{"formula": "reduced-density amorphous InGaZnO₄ (ρ = 4.75 g cm⁻³)", "case": "O atom (neighbours Ga at 1.86 Å (which has 4 O), Zn at 2.04 Å (4 O), Zn at 2.12 Å (4 O), In at 2.34 Å (6 O)), pristine, quenched model 8, 1 eV broadening, energies calibrated against the measured ZnO peak", "xc": "LAK with a full core hole on r²SCAN geometries", "remark": "not checked against measurements; a learned potential made the glass", "peak cross-section of the O K-edge absorption (1st of 3 peaks) [Mb]": 0.77, "peak cross-section of the O K-edge absorption (2nd of 3 peaks) [Mb]": 1.08, "peak cross-section of the O K-edge absorption (3rd of 3 peaks) [Mb]": 0.48}
{"formula": "a-InGaZnO (In:Ga:Zn = 3:2:1)", "case": "O atom (neighbours Ga at 1.85 Å (which has 4 O), Ga at 1.88 Å (4 O), Zn at 1.96 Å (5 O), In at 2.52 Å (6 O)), pristine, quenched model 3, 1 eV broadening, energies calibrated against the measured ZnO peak", "xc": "r²SCAN with a full core hole", "remark": "not checked against measurements; a learned potential made the glass", "peak cross-section of the O K-edge absorption (1st of 3 peaks) [Mb]": 1.10, "peak cross-section of the O K-edge absorption (2nd of 3 peaks) [Mb]": 1.00, "peak cross-section of the O K-edge absorption (3rd of 3 peaks) [Mb]": 0.83}